PdY₃Zn₂ (P4/mmm, No. 123) was studied in HSE, where its density of states within about 0.2 eV of the Fermi energy equals 0.537 states/eV per atom.

ordered In₀.₇₅Ga₀.₂₅As₀.₅Sb₀.₂₅P₀.₂₅ (C2, No. 5) was studied in CAM-B3LYP, where its computed energy gap equals 2.8 eV.

The Hᵢ⁰ defect in LaO₆PbSb (P312, No. 149) (pure-element reservoirs, 27-atom supercell) was studied in r²SCAN, where its ΔEf equals 0.0 eV.

Within HISS, the (100) surface of Ag2In3 (C2/m) (13.5 Å film) is found to have a density of states within about 0.2 eV of the Fermi energy of 0.307 states/eV per atom.

The (11-20) surface of BaMgAuZn (R3m) (9.4 Å film) was studied in r²SCAN, where its mean NN distance equals 2.835 Å, its slab thickness between the outermost nuclei equals 7.341 Å and its minimum interatomic distance equals 2.648 Å.

Within r²SCAN, a (001)-oriented surface of Al₂Fe₈Si (C2/m, No. 12) (15.8 Å slab) is found to have a density of states within about 0.2 eV of the Fermi energy of 0.685 states/eV per atom, a DOS spin polarization near EF of -38.73 % and a largest local spin magnetic moment μ_spin of 2.858 Bohr magnetons.

Al₂In₃Ti₃ (P6̄2m, No. 189) was studied in PET-OMat-S (machine-learned potential), where its V/N equals 19 Å3/atom.

Within HSE, a (010)-oriented surface of ordered Rb₀.₅Na₂.₅As (Immm, No. 71) (8.9 Å slab) is found to have a computed smallest direct gap of 0.706 eV.

Within SevenNet-l3i5 (machine-learned potential), a neutral Ge-on-Ca antisite in Ca4GeSe5 (I4) (30-atom cell, from the pure elements) is found to have a ΔEf of 3.9 eV.

Ni3In (Pm-3m) was studied in HSE, where its density of states within about 0.4 eV of the Fermi energy equals 0.316 states/eV per atom and its largest local spin magnetic moment μ_spin equals 0.563 Bohr magnetons.

AlC₂PV₄ (P6̄m2, No. 187) was studied in HSE, where its density of states within about 0.4 eV of the Fermi energy equals 0.322 states/eV per atom.

Within rVV10, S₃Zr (P2₁/m, No. 11) is found to have a V/N of 21 Å3/atom.

The Ta_V defect (6-fold site) in C₄Ti₂V₃ (C2/m, No. 12) (substituted fraction x = 1/9) was studied in GGA-PBEsol, where its lattice parameter along the a axis equals 9.807 Å, its cell parameter along the b axis equals 2.958 Å, its cell length c equals 7.255 Å, its ⟨dNN⟩ (dopant site, 6-fold coordination) equals 2.157 Å and its per-atom volume change ΔV/V0 equals 2.141 %.

A (110)-oriented surface of Heusler HfPd₂Sn (9.2 Å slab) was studied in HSE (remark: doubtful: it includes the strain energy of another functional's geometry), where its surface energy γ equals 1.5 J m-2.

CaCs₂Se₄Zn₂ (C2/m, No. 12) was studied in r²SCAN, where its bulk modulus B0 equals 28 GPa.

A (101̄0)-oriented surface of AsRhZr (P6̄2m, No. 189) (5.7 Å slab) was studied in HSE (remark: doubtful: the cells may differ in a second way, such as a distortion that only some of them made, so their differences needn't come from the stated change), where its density of states within about 0.2 eV of the Fermi energy equals 0.620 states/eV per atom.

Ga₂Mg₂Se₃Te₂ (C2/m, No. 12) was studied in vdW-DF, where its computed energy gap equals 0.0 eV.

A (101̄0)-oriented surface of In₃Ir₂Ti₃ (P6̄2m, No. 189) (19.0 Å slab) was studied in PET-MAD-S 1.6 (machine-learned potential), where its surface energy γ equals 1.9 J m-2.

The V_Al⁰ defect (next to 10 Al, 1 Cu and 1 Mo) in Al₁₀CuMo (P1̄, No. 2) (pure-element reservoirs, 36-atom supercell) was studied in r²SCAN, where its ΔEf equals 0.4 eV.

Within GGA-PBEsol, the Zr_Ca defect (6-fold site) in Ca₃Zn (Cmcm, No. 63) (substituted fraction x = 1/18) is found to have a lattice parameter along the a axis of 3.983 Å, a cell parameter along the b axis of 12.81 Å, a cell length c of 9.829 Å, a ⟨dNN⟩ (dopant site, 2-fold coordination) of 2.751 Å and a per-atom volume change ΔV/V0 of -3.989 %.

The Pd_Mg defect (site 1 of 2) in Mg₂O₄Si (P3̄m1, No. 164) (substituted fraction x = 1/8) was studied in GGA-PBEsol, where its total spin magnetic moment of the cell equals 2 Bohr magnetons and its largest local spin magnetic moment μ_spin equals 1.368 Bohr magnetons.

Within PET-OMat-S (machine-learned potential), CaGa₆Ni₃Pd (Amm2, No. 38) is found to have a bulk modulus B0 of 101 GPa.

The In_Ta defect (3-fold site) in AlC₂Ta₃ MAX phase (substituted fraction x = 1/24) was studied in OFR2, where its density of states within about 0.4 eV of the Fermi energy equals 0.256 states/eV per atom.

ordered W₀.₂₅Mo₀.₇₅SeTe (Cm, No. 8) was studied in r2SCAN+D3(BJ), where its computed smallest direct gap equals 1.301 eV.

Within HSE, the Sr_Ra defect in O₂PdRa (Cmcm, No. 63) (12.5% Sr substitution) is found to have a lattice parameter along the a axis of 5.967 Å, a cell parameter along the b axis of 9.217 Å, a cell length c of 5.355 Å, a ⟨dNN⟩ (dopant site, 4-fold coordination) of 2.593 Å and a per-atom volume change ΔV/V0 of -1.489 %.

Within AM05, the Cd_Zn defect in RuSc₂Zn₄ (P4/nmm, No. 129) (substituted fraction x = 1/16) is found to have a density of states within about 0.4 eV of the Fermi energy of 0.298 states/eV per atom.

Within PET-OMAD-S (machine-learned potential), a (100)-oriented surface of Ag₃CaIn (I4mm, No. 107) (10.3 Å slab) is found to have a surface energy γ of 0.7 J m-2.

A (100)-oriented surface of PdTa₃ (Cmmm, No. 65) (8.6 Å slab) was studied in r²SCAN, where its surface energy γ equals 2.7 J m-2.

The V_Cd⁰ defect (site 2 of 4) in Cd₄S₃SnTe₂ (Cm, No. 8) (pure-element reservoirs, 30-atom supercell) was studied in r2SCAN+SOC (remark: doubtful: it includes the strain energy of another functional's geometry), where its ΔEf equals 1.0 eV.

inverse perovskite InNSm₃ was studied in HSEsol, where its largest local spin magnetic moment μ_spin equals 5.116 Bohr magnetons.

The Bi_Ge defect (next to 1 Ge, 2 Ir and 1 Rh) in Ca₂Ge₄IrRh (Amm2, No. 38) (substituted fraction x = 1/16) was studied in HSE (remark: doubtful: it includes the strain energy of another functional's geometry), where its energy of substitution equals 0.6 eV.

Within LAK, TaSi2 (P3112) is found to have a density of states within about 0.4 eV of the Fermi energy of 0.276 states/eV per atom.